Simulation summary

transition state of the gas-phase protolysis Pt(MeCp)(CH3)2F + HF → Pt(MeCp)(CH3)F2 + CH4, singlet PES | ωB97X-D3(BJ) | Pt-C distance (breaking bond): 2.23 Å | Pt-C Mayer bond order (breaking bond): 0.57 | H-F distance (breaking bond): 1.39 Å | H-F Mayer bond order (breaking bond): 0.26 | Pt-F distance (forming bond): 2.14 Å | Pt-F Mayer bond order (forming bond): 0.37
gas-phase protolysis Pt(MeCp)(CH3)(OH)2 + H2O → Pt(MeCp)(OH)3 + CH4 | ωB97X-D3(BJ) | Pt-C distance (reacting bond in the first reactant): 2.04 Å | Pt-C Mayer bond order (reacting bond in the first reactant): 0.94 | Hirshfeld charge on the Pt in the first reactant: 0.59 e | H-O distance (reacting bond in the second reactant): 0.96 Å | H-O Mayer bond order (reacting bond in the second reactant): 1.00
gas-phase protolytic release of MeCpH from MeCpPtMe3 by CH3CH2OH, leaving Pt(CH3CH2O)(CH3)3, MeCpH: 1-methylcyclopentadiene | ωB97X-D3(BJ) | Pt-C distance (reacting bond in the first reactant): 2.31 Å | Pt-C Mayer bond order (reacting bond in the first reactant): 1.36 | Hirshfeld charge on the Pt in the first reactant: 0.49 e | H-O distance (reacting bond in the second reactant): 0.96 Å | H-O Mayer bond order (reacting bond in the second reactant): 0.98
the product complex of the gas-phase protolysis Pt(CH2CHCH2)2 + HBr → Pt(CH2CHCH2)Br + CH3CHCH2, singlet | ωB97X-D3(BJ) | Pt-C distance (bond that the reaction breaks): 2.18 Å | Pt-C Mayer bond order (bond that the reaction breaks): 1.06 | H-Br distance (bond that the reaction breaks): 4.11 Å | H-Br Mayer bond order (bond that the reaction breaks): 0.00 | Pt-Br distance (bond that the reaction forms): 2.46 Å | Pt-Br Mayer bond order (bond that the reaction forms): 0.72
the gas-phase ligand exchange PtH(CH3)2Cp + AlH3 → PtH2(CH3)Cp + AlH2(CH3) | ωB97X-D3(BJ) | Pt-C distance (reacting bond in the first reactant): 2.05 Å | Pt-C Mayer bond order (reacting bond in the first reactant): 0.91 | Hirshfeld charge on the Pt in the first reactant: 0.42 e | Al-H distance (reacting bond in the second reactant): 1.59 Å | Al-H Mayer bond order (reacting bond in the second reactant): 0.95 | Hirshfeld charge on the Al in the second reactant: 0.49 e